With optB88-vdW, we obtain for W2Mo2SeTe7 (space group P3m1) ((0001) biaxial strain, ε∥ = -3%, ε⊥ = 0) a mean electron mass of 0.59 electron masses.
With revPBE+D3(BJ), we obtain for cinnabar (HgS) (space group P3221) a mean electron mass of 0.64 electron masses. As measured, HgS (β, F-43m) has an electron mass of 0.028 m_e.
With PBE+D3, we obtain for Li2BaSrCl6 (space group P4/mmm) a mean electron mass of 0.54 electron masses.
Calculations on ScSbO4 (space group Cmmm) (+1.8% shear deformation between [001] and [010]) with mBJ (remark: doubtful: the differences between the cells may be largely numerical noise or rounding) yield a mean electron mass of 0.42 electron masses.
Calculations on CdZnSSe (space group P3m1) with DFT-LDA yield a mean electron mass of 0.09 electron masses.
Calculations on monoclinic aluminum niobate (space group C2/m) (uniaxial strain ∥ [100]: +0.5%) with RPBE (remark: doubtful) yield a mean electron mass of 1.43 electron masses.
Calculations on 8H-silicon carbide (space group P6_3mc) (uniaxial strain ∥ [0001]: -3%) with DFT (PBEsol) yield a mean electron mass of 0.38 electron masses. In the lab, unstrained SiC (α, wurtzite, P63mc) shows an electron mass of 0.6 m_e.
With BLYP, we obtain for Al4As3Sb (space group Cm) (+4.5% biaxial strain in the (010) plane) a mean electron mass of 0.07 electron masses.
With RPBE, we obtain for cubic lead hafnate a mean electron mass of 0.27 electron masses.
Calculations on lead metasilicate (PbSiO3) (space group Pm-3m) (+1.6% biaxial strain parallel to (111)) with WC yield a mean electron mass of 0.27 electron masses.
With r2SCAN meta-GGA, we obtain for Rb3Bi (space group Fm-3m) (at 2 GPa) a mean electron mass of 0.14 electron masses.
With DFT (PBE), we obtain for Mg2CdIn2SiO8 (space group Cm) (-1.6% biaxial strain parallel to (001)) a mean electron mass of 0.27 electron masses.
With DFT (PBEsol), we obtain for LaSbSc2O6 (space group R32) a mean electron mass of 0.45 electron masses.
With DFT (PBEsol), we obtain for Al3InP4 (space group P-43m) a mean electron mass of 0.46 electron masses.
Calculations on Na3LiCl3I (space group R3m) with DFT (PBEsol) yield a mean electron mass of 0.38 electron masses.
With PBEsol+D3, we obtain for wurtzite magnesium oxide (space group P6_3mc) (+3.6% shear deformation between [1-100] and [0001]) a mean electron mass of 0.32 electron masses.